Computed values

Crystal; Symmetry; Case; Theory; Remark; Isotropic hyperfine coupling constant a_iso for ¹¹⁵In [MHz]; Axial hyperfine parameter b for indium-115 (with A∥ = a + 2b) [MHz]
bixbyite In2O3; Ia-3; N on O's site next to a vacancy of In, charge 0, spin 1, on the In site with 6 O at a mean 2.19 Å, about C1 symmetry, nucleus: In with 5 O at 2.10 to 2.20 Å and 1 N at 2.54 Å, 2.54 Å from the atom with the most spin; DD-PBE0 on HSE06 geometries; the isotropic part lacks core polarization; 40.0; 9.01